* BiPd₈Te₂ (space group Cm, No. 8): r2SCAN Pd 4d electron count per atom (filled states) 9.4, Pd 4d-band center vs. E_F (occupied states) -2.83 eV, Bi 6s electron count per atom (filled states) 1.7, Bi 6s-band center vs. E_F (occupied states) -11.49 eV, Bi 6p electron count per atom (filled states) 3.1, Bi 6p-band center vs. E_F (occupied states) -3.96 eV
* C₁₀H₁₀Cl₂CuN₂ (space group P2₁/c, No. 14): HSE06 theoretical minimum direct band gap 3.43 eV
* Zn₈Au₂Pt (space group C2/m, No. 12): r2SCAN reflectivity (450 nm) 57 %, reflectivity (550 nm) 69 %, reflectivity (633 nm) 76 %, reflectivity (650 nm) 77 %
* Ca2Mn(PO4)2·2H2O (space group P-1): r²SCAN+U bulk modulus B 84 GPa
* KNiFeP₂O₈ (space group P2₁/c, No. 14): r²SCAN+U hole effective mass along the a axis 3.0 m₀, m_h* (∥ b) 15 m₀, hole effective mass m_h* normal to the (001) plane 39 m₀
* ReCa₂N₃ (space group C2/c, No. 15): r2SCAN Re 5d electron count per atom (filled states) 4.8, Re 5d-band center vs. E_F (occupied states) -5.47 eV, N 2p electron count per atom (filled states) 4.3, N 2p-band center vs. E_F (occupied states) -4.51 eV
* Sr2GaAlTe5 (space group Cmc21): r²SCAN+rVV10 average partial charge on strontium by Bader partitioning 1.48 e, average partial charge on gallium by Bader partitioning 0.68 e, average partial charge on aluminum by Bader partitioning 1.87 e, average partial charge on tellurium by Bader partitioning -1.10 e
* PaBa₂KO₅ (space group Immm, No. 71): r2SCAN formation enthalpy -3.1 eV atom⁻¹
* Pd₂Y₃Ge₃ (space group Cmcm, No. 63): r2SCAN plasma frequency ω_p 2.65 eV, rms Fermi velocity ⟨v_F²⟩^(1/2) 4.45 ×10⁵ m/s, ρ_0λ product 33.6 ×10⁻¹⁶ Ω m², lowest Drude plasma frequency 1.67 eV, Drude plasma energy (maximum over directions) 3.26 eV, ρ_0λ along the best axis 24.9 ×10⁻¹⁶ Ω m²
* C₁₃H₁₈ClNO (space group P1̄, No. 2): r²SCAN + spin-orbit coupling valence-band spin splitting Δ_v 0.00 meV, linear-in-k valence-band spin-splitting parameter 0.00 eV Å, spin splitting of the conduction band 0.00 meV, spin-splitting coefficient α for conduction electrons 0.00 eV Å
* K2NaSbCl6 (space group P21/c): r²SCAN+rVV10 m_h* (∥ b) 6.3 m₀, hole effective mass at 16° from the normal to the ab plane 9.3 m₀, m_h* (16° from a) 26 m₀
* SnPd₄La₂Ge₃ (space group P4̄m2, No. 115): r2SCAN formation enthalpy -0.9 eV atom⁻¹